Calculated properties

TiCoP (Pnma), (001) surface, 10.2 Å film by LDA (remark: doubtful: it includes the strain energy of another functional's geometry) => surface energy γ 3.19 J m⁻²
calcium manganese iron silicide CaMnFeSi2 (I-4m2) by r2SCAN => cell length a 3.867 Å, c-axis lattice parameter 10.57 Å, mass per unit volume 4.349 g/cm^3, ⟨d_NN⟩ 2.501 Å, closest atom–atom distance 2.373 Å
Hg8Se3STe4 (C2) by r2SCAN => mass per unit volume 7.726 g/cm^3, ⟨d_NN⟩ 2.695 Å, cell length a 8.995 Å, lattice parameter b 12.67 Å, c-axis lattice parameter 8.995 Å, β (conventional cell) 90.01 °
barium niobium oxide Ba2Nb5O9 (P4/mmm), Ta_Nb defect (5-fold site), 1 of 10 replaced by r2SCAN => DOS near E_F (about ±0.4 eV) 0.176 states/eV per atom
rock-salt SrPo by HSE12s => calculated band gap E_g 2.18 eV
MoMn2Al (Fm-3m), (110) surface, 8.2 Å film by r2SCAN (remark: doubtful) => magnetization M 1.48 μB/atom
LiBi intermetallic (P4/mmm), (110) surface, 11.8 Å thin film by PBEsol => DOS near E_F (about ±0.2 eV) 0.389 states/eV per atom
cesium rubidium palladium sulfide CsRbPdS2 (Imm2) by r2SCAN => average volume per atom 28.1 Å3/atom